compound	case	functional	remark	result
Si₀.₅Ge₀.₅(100) 2×1 with a single Cl bonded to each dimer atom	etch step (*Ge)(*GeCl)(*Si)SiCl → the surface without it + SiCl2(g) (SiCl2 leaving, with its neighbour's Cl), 1.22 nm² cell	rev-vdW-DF2//r²SCAN+rVV10	r2SCAN+rVV10 missed its lab check on desorption; for the first to leave a perfect terrace; one random arrangement of the alloy; other bonds change too	reaction energy including product desorption 3.44 eV
the reaction SiH3* → SiH2* + H* on Si-terminated TaSi2(10-12)	-	rev-vdW-DF2	not checked against measurements	ΔE of reaction with adsorbates at infinite separation -0.32 eV
methylated a-SiO₂ (SiOCH model) with 2.8 Si-CH₃ and 1.4 OH per nm²	reaction O-H* + Ru(EtCp)(dmpd) → O-Ru(dmpd)* + EtCpH (Ru(EtCp)(dmpd) = (2,4-dimethylpentadienyl)(ethylcyclopentadienyl)ruthenium), 1.45 nm² cell	rev-vdW-DF2//r²SCAN+rVV10	not checked against measurements; one patch of a glass that a learned potential made; the slab may have a lower form	reaction energy from the separated reactants to the adsorbed products 0.31 eV; energy of the separated products relative to the separated reactants 1.82 eV; reaction energy for desorption of the gaseous product 1.52 eV
otherwise hydrogen-covered silicon (001)-(2×1) surface with SB steps in the rebonded configuration	reaction SiH2(g) → SiH2* (addition to dangling bonds; the Si atom bridges the two sites) at the two atoms of the upper terrace's last dimer (bare Si and bare Si), 4.73 nm² cell	HSE06-D3(BJ)//r²SCAN+rVV10	not checked against measurements; a structure isn't fully relaxed	overall reaction energy, from the separated reactants to the product -3.78 eV
*CH₃CH₂OH → *CH₃CHOH + *H over Ni(111)	-	optB88-vdW//rev-vdW-DF2	not checked against measurements	ΔE of reaction with adsorbates at infinite separation 0.15 eV
pristine Al(111) surface	reaction MoCl4* → MoCl3* + Cl* (further dissociation; following MoCl5 → MoCl4* + Cl*; the grafted Mo is bonded to four Al of the surface), 1.10 nm² cell	r²SCAN+rVV10	not checked against measurements	E_rxn to the product, at the best site located 0.17 eV
a-WO₃ surface (4.1 OH nm⁻²) representing the native oxide of tungsten	reaction O-H* + Ru(EtCp)2 → O-Ru(EtCp)* + EtCpH (Ru(EtCp)2 = bis(ethylcyclopentadienyl)ruthenium), 1.46 nm² cell	HSE06-D3(BJ)//r²SCAN+rVV10	not checked against measurements; one patch of a glass that a learned potential made	reaction energy from the separated reactants to the adsorbed products -0.38 eV; energy of the separated products relative to the separated reactants 0.85 eV; reaction energy for desorption of the gaseous product 1.23 eV
bare C54-TiSi2(001)	reaction [C4H9S]* + Ru(tmm)(CO)3 → [C4H9S]Ru(tmm)(CO)2* + CO (Ru(tmm)(CO)3 = tricarbonyl(trimethylenemethane)ruthenium) at a full inhibitor layer of butanethiol (bound by BuSH → C4H9S* + H*; 5.1 per nm²), less one molecule per cell,, 1.57 nm² cell	rev-vdW-DF2//r²SCAN+rVV10	not checked against measurements; other bonds change too; the slab has a lower form	reaction energy from the separated reactants to the adsorbed products 1.37 eV; energy of the separated products relative to the separated reactants 1.10 eV
OH-terminated wz-CoO(0001), 5.7 bridge-bonded OH per nm², a model for cobalt's native oxide	reaction OH* + EtOH → OEt* + H2O (EtOH = ethanol), 1.40 nm² cell	rev-vdW-DF2//r²SCAN+rVV10	not checked against measurements; this method nearly closes the oxide's gap	reaction energy from the separated reactants to the adsorbed products -1.27 eV; energy of the separated products relative to the separated reactants 0.08 eV; reaction energy from the separated reactants to the separated products, with the surface annealed -0.14 eV; reaction energy for desorption of the gaseous product 1.35 eV
reaction MoO(acac)2(OH)* + H* → MoO(acac)2* + H2O* on Mo(321)	acac: acetylacetonate	r²SCAN+rVV10//rev-vdW-DF2	this method puts whole depositions too far uphill	ΔE of reaction with adsorbates at infinite separation 0.85 eV
β-Si₃N₄(0001) substrate with reactive-site densities of 6.0 NH₂/nm² and 6.0 NH/nm²	reaction N-SiH3* + H → N-SiH2* + H2 (hydrogen abstraction by a radical; following N-H* + SiH3(NiPr2) → N-SiH3* + HNiPr2; the grafted Si is bonded to one NH of the surface), 1.50 nm² cell	HSE06-D3(BJ)//r²SCAN+rVV10	not checked against measurements	overall reaction energy, from separated reactants to separated products -0.64 eV; reaction energy excluding product desorption (separated reactants to adsorbed products) -0.71 eV; energy cost of desorbing the gaseous product from the surface 0.07 eV
4H-SiC(0001̄) with single-bilayer steps and hydrogen passivation everywhere but the reaction site	reaction Br* + H* → HBr(g) (recombinative desorption) at two neighbouring atoms of a step's edge (Si-Br and Si-H), 2.62 nm² cell	r²SCAN+rVV10	not checked against measurements; a structure isn't fully relaxed; its electronic state is in doubt	ΔE_rxn (separated products) 4.11 eV; energy cost of desorbing the gaseous product from the surface 0.25 eV